First-principles data

tetragonal Ag$_{2}$ScGe (silver scandium germanide) (space group No. 123) by HSE06 → near-Fermi-level density of states (DOS, window half-width ≈ 0.2 eV) 0.461 states/eV per atom, Voigt–Reuss–Hill shear modulus 31.99 GPa, Young's modulus (Voigt–Reuss–Hill average) 85.28 GPa, elastic modulus C$_{11}$ 127.1 GPa, elastic modulus C$_{12}$ 100.5 GPa, elastic modulus C$_{13}$ 60.85 GPa
NbPd2 (space group Immm) by HSE03 → near-Fermi-level density of states (DOS, window half-width ≈ 0.2 eV) 0.518 states/eV per atom, Fermi velocity averaged over the Fermi surface 6.362 10⁵ m/s